DFT results

formula, space group, system, functional, remark, result
SnP3(10-11) surface, #166, 5.4 Å thick, DFT (PBEsol), -, density of states within about 0.2 eV of the Fermi level 0.267 states/eV per atom
TiGa3, Pm-3m, "(111) surface, 11.4 Å film", r2SCAN meta-GGA, -, density of states within about 0.2 eV of the Fermi level 0.291 states/eV per atom
AuCu3-type YSn3(111) surface, #221, 5.4 Å thick, WC, doubtful, density of states within about 0.2 eV of the Fermi level 0.632 states/eV per atom
Zr2CoP(010) surface, #11, 7.3 Å thick, RPBE, -, density of states within about 0.2 eV of the Fermi level 0.872 states/eV per atom
Ti2HfCN2, I4/mmm, -, revPBE, -, density of states within about 0.2 eV of the Fermi level 0.378 states/eV per atom
ordered W0.6Mo0.4, #12, -, DFT (PBEsol), -, density of states within about 0.2 eV of the Fermi level 0.523 states/eV per atom
TaWGeSi3, Amm2, -, optB86b-vdW, -, density of states within about 0.2 eV of the Fermi level 0.246 states/eV per atom
Co, -, "thin (0001)-oriented layer, approximately 10 Å thick, with Cu on the outermost Co sites", DFT (PBE), -, density of states within about 0.2 eV of the Fermi level 0.838 states/eV per atom; spin polarisation near the Fermi level -59.55 %; largest spin moment on one atom 1.702 μB
In6Al(100) surface, #12, 5.8 Å thick, DFT (PBE), -, density of states within about 0.2 eV of the Fermi level 0.526 states/eV per atom
PtNiGeSi, Pmn21, -, DFT (PBEsol), -, density of states within about 0.2 eV of the Fermi level 0.285 states/eV per atom
VN, P63/mmc, "(10-10) surface, 9.5 Å film", r2SCAN meta-GGA, -, density of states within about 0.2 eV of the Fermi level 0.609 states/eV per atom
ScAu2, -, "thin (001)-oriented layer, approximately 13 Å thick, with Ag on the outermost Au sites", DFT (PBE), doubtful, density of states within about 0.2 eV of the Fermi level 0.579 states/eV per atom
Cr2AsSb, P-6m2, "(11-20) surface, 5.7 Å film", BLYP, -, density of states within about 0.2 eV of the Fermi level 0.549 states/eV per atom; spin polarisation near the Fermi level 51.71 %; largest spin moment on one atom 3.379 μB
W2B(101) surface, #140, 3.6 Å thick, DFT (PBE), -, density of states within about 0.2 eV of the Fermi level 0.709 states/eV per atom
Ni3Sn2Bi2(110) surface, #12, 7.7 Å thick, DFT-LDA, -, density of states within about 0.2 eV of the Fermi level 0.497 states/eV per atom
fluorite-type PtAl2, Fm-3m, -, rSCAN, -, density of states within about 0.2 eV of the Fermi level 0.378 states/eV per atom; mean Fermi velocity 10.37 10⁵ m/s
Zr, -, "(0001) film, about 8 Å thick", r2SCAN meta-GGA, -, density of states within about 0.2 eV of the Fermi level 1.175 states/eV per atom
rock-salt InAs(001) surface, #225, 14.4 Å thick, DFT-LDA, -, density of states within about 0.2 eV of the Fermi level 0.649 states/eV per atom
HfTiN2, P4/mmm, -, DFT-LDA, -, density of states within about 0.2 eV of the Fermi level 0.392 states/eV per atom; mean Fermi velocity 7.659 10⁵ m/s
Sr2CuO2I2, I4/mmm, -, PBE+D3, -, density of states within about 0.2 eV of the Fermi level 0.145 states/eV per atom
NaPb(110) surface, #123, 9.5 Å thick, PBE+SOC, -, density of states within about 0.2 eV of the Fermi level 0.496 states/eV per atom
Si3CGe2(11-20) surface, #156, 5.5 Å thick, DFT (PBEsol), -, density of states within about 0.2 eV of the Fermi level 0.409 states/eV per atom
CoNi2Cu(110) surface, #25, 8.0 Å thick, DFT (PBEsol), -, density of states within about 0.2 eV of the Fermi level 1.246 states/eV per atom; spin polarisation near the Fermi level -70.59 %; largest spin moment on one atom 1.761 μB
CuSn4(010) surface, #68, 6.0 Å thick, r2SCAN meta-GGA, -, density of states within about 0.2 eV of the Fermi level 0.494 states/eV per atom
ordered Hf0.5Ti0.5Ge0.5Si1.5, #5, -, DFT (PBEsol), -, density of states within about 0.2 eV of the Fermi level 0.346 states/eV per atom
TiNbSi4(110) surface, #22, 4.1 Å thick, DFT (PBEsol), doubtful, density of states within about 0.2 eV of the Fermi level 0.741 states/eV per atom
R8 Ge, R-3, "(11-20) surface, 17.3 Å film, hydrogen-capped", DFT (PBE), doubtful, density of states within about 0.2 eV of the Fermi level 0.038 states/eV per atom
PtGe2(001) surface, #58, 4.4 Å thick, DFT-LDA, doubtful, density of states within about 0.2 eV of the Fermi level 0.442 states/eV per atom
MnFe2CoNi2, P2/m, "(001) surface, 6.1 Å film", DFT (PBE), -, density of states within about 0.2 eV of the Fermi level 0.732 states/eV per atom; largest spin moment on one atom 3.114 μB
fct CoPt(110) surface, -, 9.4 Å thick, DFT (PBEsol), -, density of states within about 0.2 eV of the Fermi level 1.412 states/eV per atom; spin polarisation near the Fermi level -68.46 %; largest spin moment on one atom 1.980 μB
ScHf4N5, #87, -, DFT (PBE), -, density of states within about 0.2 eV of the Fermi level 0.268 states/eV per atom
CsCl-type RuSi(110) surface, -, 4.1 Å thick, DFT (PBEsol), -, density of states within about 0.2 eV of the Fermi level 0.806 states/eV per atom